Computed values

[r2SCAN0] Zn3S2Se (space group Cmc21): calculated VBM–CBM gap = 4.17 eV
[PBEsol] SrCaMgAs2 (space group No. 36): bulk modulus = 43 GPa
[PET-MAD-S 1.6 (machine-learned potential)] Cu4Si (space group No. 87), +2.25% uniaxial strain along [001]: volume per atom = 11.6 Å3/atom
[r2SCAN+D4] Sr2Bi2O2Te3 (space group No. 12) (remark: doubtful): conduction-band effective mass = 0.34 m₀